CaTlCl<sub>3</sub> [#221] | r2SCAN | shear modulus: 14 GPa | E-modulus: 35 GPa